Simulation summary

## substrate-free Hf0.5Zr0.5O2 film with a thickness of 6 cation layers, cut parallel to the (111) plane of the polar Pca21 crystal, polar axis c, Hf and Zr in alternate planes, with 1 × (OH⁻ added on the positive face and H⁺ added on the negative face), doped with 2 La for Hf and 1 O vacancy per 45 Å² cell, dopants in the middle layers
PBEsol on r²SCAN+rVV10 geometries results
remark: not checked against measurements; the doped film is only metastable
dopant solution energy (source: hexagonal La2O3, sink: monoclinic HfO2): 0.218 eV per La

## a-InGaZnO (In:Ga:Zn = 2:3:1), H atom (neighbours Ga at 1.69 Å (which has 4 O), Ga at 1.80 Å (5 O); nearest O at 2.36 and 2.46 Å) at an O vacancy with one H 4.2 Å away (charge -1; as H on metal; the missing O was bonded to 2 In and 2 Ga; the metals nearest to the vacant site are In at 1.6 Å, Zn at 1.8 Å, Ga at 1.9 Å, Ga at 3.1 Å and Ga at 3.6 Å)
LAK on r²SCAN geometries results
remark: such values missed their lab check, which had only other elements; a learned potential made the glass; it may ionize in a larger cell; metals trap two of the electrons, and in HSE06 such forms are almost never as stable as charge +1
NQCC C_Q for ²H: 0.086 MHz
electric-field-gradient (EFG) asymmetry η: 0.11

## Bi impurity at a Σ19 [1-10](331) symmetric tilt GB in fcc Cu, solute on the roomiest Cu site, 1.11 nm² of boundary per solute atom
DFT-r2SCAN results
remark: this method missed its lab check
energy change on moving the solute from a substitutional site in bulk Cu to the segregation site: -0.87 eV

## cubic iridium (space group Fm-3m), random distribution of Sb on the Ir sublattice, defect-to-lattice-site ratio 2.9:100
DFT-PBEsol results
RMS atomic displacement from lattice sites: 0.03 Å
maximum principal strain across cells, referenced to the volume-matched perfect crystal, with an uncertainty of up to 2 percentage points: 0.1 %

## cubic tantalum (space group Im-3m), random distribution of Ga on the Ta sublattice, concentration of 12.0 per 100 host sites, no thermal vibrations, isotropic average
LDA + Kubo-Greenwood on PBEsol geometries results
residual resistivity ρ0: 60.3 μΩ cm
concentration-normalised residual resistivity of the defects: 5.0 μΩ cm per % of sites

## Si2Cl6 on the Sc/Si-terminated ScSi(010) surface (c < a < b setting)
rev-vdW-DF2 results
remark: some starts fell apart, so it may be short-lived
nearest surface Sc distance from adsorbate Cl: 2.49 Å
nearest surface Sc distance from adsorbate Si: 2.98 Å
length of the longest Cl-Si bond within the adsorbed species: 2.52 Å
Si–Si bond length in the adsorbate: 2.44 Å

## bare Ge(100), with buckled dimers (p(2×2)), C atom (bonded to 3 H and C; one of 2 alike) of intact adsorbed acetone, coverage 0.78 per nm²
r²SCAN+rVV10 results
shortest C-H bond distance: 1.09 Å
largest bonded C–H distance: 1.10 Å
d_C-C: 1.51 Å
z − z(top heavy atom of the adsorbate-free surface): 2.2 Å

## a-InGaZnO4 (cooling rate 270 K/ps), In atom (bonded to 5 O and 1 H; to 6 O without the defect; 2.02 Å from the defect) at an O vacancy with one H 3.6 Å away (charge -1; as H on metal; the missing O was bonded to 2 In and 1 Ga; the metals nearest to the vacant site are Zn at 1.5 Å, In at 1.9 Å, Zn at 2.1 Å, Zn at 2.6 Å and Ga at 3.0 Å)
DFT-r2SCAN results
remark: not checked against measurements; a learned potential made the glass; metals trap two of the electrons, and in HSE06 such forms are almost never as stable as charge +1; includes a lasting rearrangement of the glass; without the cell's charged background, about 0.2 eV higher per unit of positive charge; with the core hole its sign may differ
In 1s binding energy shift without final-state effects, relative to the In average in the defect-free film: 0.30 eV
initial-state ΔBE(In 1s) vs. the same atom without the defect: 0.13 eV